compound, space group, system, method, result
Co, Fm-3m, "solute Si on the (111) surface, unreconstructed, with the B step (close-packed, with a triangular microfacet), on the vicinal (332) surface with terraces 11.3 Å wide, one Si per 7.3 Å of step, with Si in place of a step-edge Co atom", PBEsol, height above the unrelaxed step edge -0.10 Å; offset from the unrelaxed step edge towards the lower terrace -0.10 Å; shortest Si-Co distance 2.37 Å
Ir (iridium), Fm-3m, "silver as a solute on the (111) face, Ag adsorbed against a close-packed step (type B, triangular microfacet), adatom spacing 8.1 Å along the step, unreconstructed vicinal (332) with 12.5 Å terraces", PBEsol, height above the unrelaxed step edge 0.02 Å; offset from the unrelaxed step edge towards the lower terrace 2.31 Å; shortest Ag-Ir distance 2.71 Å